{"formula": "WSi3", "sg": "Cmcm", "xc": "r²SCAN", "heat of formation [eV per atom]": 0.07}